Computed values

compound & symmetry & method & result \\
\hline
β-metaboric acid & - & r²SCAN+rVV10 & nearest neighbours (H–O) 0.99 Å; nearest neighbours (B–O) 1.35 Å \\
rhombohedral Cs$_2$CeNp$_3$O$_{12}$ & No. 166 & DFT-r2SCAN & nearest neighbours (Np–O) 1.98 Å; nearest neighbours (Ce–O) 2.24 Å; nearest neighbours (Cs–O) 3.44 Å \\
ScZn5 & P6/mmm & DFT-r2SCAN & nearest neighbours (Zn–Zn) 2.53 Å; nearest neighbours (Sc–Zn) 2.96 Å \\
hexagonal Ni$_3$ZnSi$_2$ & No. 191 & DFT-r2SCAN & nearest neighbours (Ni–Si) 2.33 Å; nearest neighbours (Ni–Zn) 2.46 Å \\
La2Pu2O7 & Fd-3m & r²SCAN+U & nearest neighbours (Pu–O) 2.23 Å; nearest neighbours (La–O) 2.41 Å \\
monoclinic Rb$_2$PuI$_2$Br$_4$ & No. 12 & r²SCAN+U & nearest neighbours (Pu–Br) 2.76 Å; nearest neighbours (Pu–I) 3.01 Å; nearest neighbours (Rb–Br) 3.57 Å \\
orthorhombic Nb$_4$Mo$_3$Fe & No. 47 & DFT-r2SCAN & nearest neighbours (Nb–Fe) 2.72 Å; nearest neighbours (Nb–Mo) 2.72 Å \\
tetragonal Nb$_{14}$MoRh & No. 123 & DFT-r2SCAN & nearest neighbours (Nb–Mo) 2.81 Å; nearest neighbours (Nb–Nb) 2.82 Å; nearest neighbours (Nb–Rh) 2.82 Å \\